DFT results

PBE0-D3(BJ)//ωB97X-D3(BJ) gives the gas-phase dissociative electron attachment e⁻ + Ir(hfac)(cod) → Ir(cod) + hfac⁻ (cod: 1,5-cyclooctadiene, hfac: hexafluoroacetylacetonato) (remark: not checked against measurements) a thermodynamic energy threshold E$_{thr}$ at 0 K of 1.40 eV.

PBE0-D3(BJ)//ωB97X-D3(BJ) predicts that the gas-phase dissociative ionization e⁻ + Ti(NH2)3(NMe2) → Ti(NH2)2(NMe2) + NH2⁺ + 2 e⁻ (remark: not checked against measurements) has a thermodynamic energy threshold E$_{thr}$ at 0 K of 14.66 eV.

r²SCAN-D4//ωB97X-D3(BJ) predicts that the gas-phase dissociative ionization e⁻ + Zn(OMe) → Zn + OCH3⁺ (rearranged) + 2 e⁻ (remark: not checked against measurements) has a thermodynamic energy threshold E$_{thr}$ at 0 K of 8.66 eV.

B2GP-PLYP-D3(BJ)//ωB97X-D3(BJ) gives the gas-phase dissociative ionization e⁻ + BCl2(OEt) → BCl(OEt)⁺ + Cl + 2 e⁻ (remark: not checked against measurements) a thermodynamic energy threshold E$_{thr}$ at 0 K of 11.41 eV.

PBE0-D3(BJ)//ωB97X-D3(BJ) gives the gas-phase dissociative ionization e⁻ + SnF4(CO) → SnF3(CO) + F⁺ + 2 e⁻ (remark: not checked against measurements) a thermodynamic energy threshold E$_{thr}$ at 0 K of 21.93 eV.

PBE0-D3(BJ)//ωB97X-D3(BJ) predicts that the gas-phase dissociative ionization e⁻ + RhCp(CO)(CNMe) → RhCp(CNMe)⁺ + CO + 2 e⁻ (CNMe: methyl isocyanide) (remark: not checked against measurements) has a thermodynamic energy threshold E$_{thr}$ at 0 K of 8.35 eV.

r²SCAN-D4//ωB97X-D3(BJ) predicts that the reaction C$_2$F$_5$I(g) + e⁻ → CF$_3$CFI⁺(g) + F⁻(g) + e⁻ (parent molecule: pentafluoroiodoethane) (remark: not checked against measurements) has a thermodynamic energy threshold E$_{thr}$ at 0 K of 10.06 eV.

r²SCAN-D4//ωB97X-D3(BJ) predicts that the gas-phase dissociative electron attachment e⁻ + NiCp(allyl) → Ni(allyl) + Cp⁻ (remark: not checked against measurements) has a thermodynamic energy threshold E$_{thr}$ at 0 K of 2.51 eV.

CCSD(T)//ωB97X-D3(BJ) gives the gas-phase dissociative ionization e⁻ + SiCl3Br → SiCl3⁺ + Br + 2 e⁻ (remark: not checked against measurements) a thermodynamic energy threshold E$_{thr}$ at 0 K of 11.74 eV.

PBE0-D3(BJ)//ωB97X-D3(BJ) gives the gas-phase electron-impact dissociative ionization e + MoCl$_5$(NH$_2$) → MoCl$_4$(NH$_2$)⁺ + Cl + 2e (remark: not checked against measurements) a thermodynamic energy threshold E$_{thr}$ at 0 K of 10.06 eV.

PBE0-D3(BJ)//ωB97X-D3(BJ) predicts that the gas-phase ion-pair formation e⁻ + Ta(NtBu)(NH2)2 → Ta(NH2)2⁻ + NtBu⁺ (rearranged) + e⁻ (remark: not checked against measurements) has a thermodynamic energy threshold E$_{thr}$ at 0 K of 11.65 eV.

CCSD(T)//ωB97X-D3(BJ) gives electron-induced heterolytic cleavage of gas-phase PBr into the P cation and the Br anion (remark: not checked against measurements) a thermodynamic energy threshold E$_{thr}$ at 0 K of 9.83 eV.